Calculated properties

According to r2SCAN, NaLiRuCl$_{6}$ in P$\bar{3}$1c has a hole mass (in the ab plane) of 12 m_e and a hole mass (along c) of 11 m_e. According to r2SCAN, SrMgRh in P4/nmm has a unscreened plasma energy of free electrons of 3.79 eV, a least unscreened plasma energy over polarisations of 2.86 eV, a lowest plasmon of 6.44 eV, a plasmonic quality −ε1/ε2 at 633 nm of 0.21, a sunlight absorbed by an opaque piece of 41 % and a daylight through a 10 nm film of 30 %.